{"formula": "copper (Cu)", "sg": "No. 225", "case": "solute W on the (111) surface, unreconstructed, with the B step (close-packed, with a triangular microfacet), on the vicinal (332) surface with terraces 11.7 Å wide, one W per 7.6 Å of step, with W as an adatom on the terrace", "xc": "PBEsol", "remark": "converged only to about 0.04 eV", "work function minus that of the bare surface [eV]": -0.44}